Experimentally, bulk Po (β, simple rhombohedral, R-3m) has a band gap of 0 eV (metallic, no gap). Calculations on the (10-10) facet of rhombohedral Po (6.9 Å thick film) with TASK yield a calculated E_gap of 0.00 eV.
Calculations on Na substituting for Zr in Zr3O (R-3c) (1 in 24) with DFT-PBEsol yield a D(E) averaged from about 0.4 eV below to about 0.4 eV above EF of 0.667 states/eV per atom.
With WC, we obtain for the (11-20) facet of LiBa2AgP2 (P-6m2) (4.4 Å thick film) (remark: doubtful: it includes the strain energy of another functional's geometry) a surface energy σ of 0.63 J m⁻².
With DFT-PBEsol, we obtain for the (111) surface of Rh3Ga (Pm-3m) (8.8 Å film) a work function φ of 5.01 eV.
Calculations on the (001) facet of Ti2TaSi6 (C222) (19.6 Å thick film) with optB86b-vdW yield a D(E) averaged from about 0.2 eV below to about 0.2 eV above EF of 0.439 states/eV per atom.
Calculations on Pb substituting for Ta in Ta2Sn (I4/mmm) (1 in 18) with vdW-DF-cx yield a D(E) averaged from about 0.4 eV below to about 0.4 eV above EF of 0.542 states/eV per atom.
Calculations on a V_Ce^0 center in Ce4Rh12Si (Im-3m) (34-atom supercell, elemental reference states) with PET-OMat-S (machine-learned potential) yield a defect formation enthalpy ΔHf of 5.41 eV.
With WC, we obtain for Na2PSe3 (Cmce) (remark: doubtful: it includes the strain energy of another functional's geometry) a formation enthalpy of -0.70 eV per atom.
With r2SCAN+D3(BJ)-ATM, we obtain for a neutral Al vacancy in CsAlCl4 (Pnma) (24-atom cell) a total magnetization of the cell of 1 μB and a maximum local spin moment of 0.449 μB.
Calculations on a neutral Ga vacancy (next to 1 N) in Ga2Al2NP3 (P1) (32-atom cell, from the pure elements) with PET-OMat-S (machine-learned potential) yield a defect formation enthalpy ΔHf of 3.05 eV.
Calculations on Mo2SeTe3 (P2/m) with rVV10 yield a lowest optical-branch frequency at the BZ center (negative for an imaginary mode) of 21.21 cm-1.
Calculations on the (110) facet of ZrTiPdIn (P4mm) (6.4 Å thick film) with PET-MAD-S 1.6 (machine-learned potential) yield a surface energy σ of 1.46 J m⁻².
With DFT-HSE06, we obtain for the (11-20) surface of SrCuAs (P63/mmc) (8.4 Å film) (remark: doubtful: this k-mesh is coarse for a metal) a valence band maximum below the vacuum level of 3.69 eV.
Calculations on a N_i^0 center in Sc2SnN (P63/mmc) (32-atom supercell) with DFT-HSE06 yield a D(E) averaged from about 0.4 eV below to about 0.4 eV above EF of 0.276 states/eV per atom.
Calculations on a sheet of Zr2NbSe6 (C2/m) (1 layer) with BEEF-vdW (remark: doubtful) yield a work function φ of 5.38 eV.
With DFT-r2SCAN, we obtain for a V_Zn^0 center in La2Pd5Zn2 (P4/mmm) (36-atom supercell) a D(E) averaged from about 0.4 eV below to about 0.4 eV above EF of 0.416 states/eV per atom.
Calculations on a free-standing 2D crystal of MoTe2 (P-6m2) (2 monolayers) with rVV10 (remark: doubtful) yield an effective mass of electrons of 0.58 mₑ.
Calculations on a Ga_Zn center in CsCl-type ScZn (sublattice concentration 1/16) with DFT (LDA) yield a D(E) averaged from about 0.4 eV below to about 0.4 eV above EF of 0.872 states/eV per atom.
With r2SCAN+SOC, we obtain for the (110) facet of ScIrCoIn (F-43m) (4.4 Å thick film) a magnetic moment per atom of 0.35 μB/atom.
With DFT-HSE06, we obtain for a Hf_Ti center in MnTiVSe4 (P1) (sublattice concentration 1/4) a calculated widest band gap in the vicinity of the Fermi level of 0.996 eV, a calculated E_gap (HOMO-LUMO) of 0.996 eV, a total magnetization of the cell of 0.000 μB and a maximum local spin moment of 4.522 μB.
Calculations on Sr6Te2SeI6 (C2/m) with r2SCAN+D3(BJ) yield a formation enthalpy of -2.18 eV per atom.
With optPBE-vdW, we obtain for the (010) facet of Al5As3Sb2 (Imm2) (10.4 Å thick film) a calculated E_gap of 0.69 eV.
Calculations on Ti2Cr (I4/mmm) with DFT-r2SCAN yield a formation enthalpy of 0.16 eV per atom.
With DFT-PBEsol, we obtain for a slab model of the (11-20) surface of Ti2InN (thickness ≈ 9 Å, indices referred to the ordered cell, Sc substituted for the outermost In) an average nearest-neighbour interatomic distance of 2.223 Å, a vertical distance between the top and bottom atoms of 7.950 Å and a separation between a replacement atom and the closest atom in the rest of the thin film of 2.993 Å.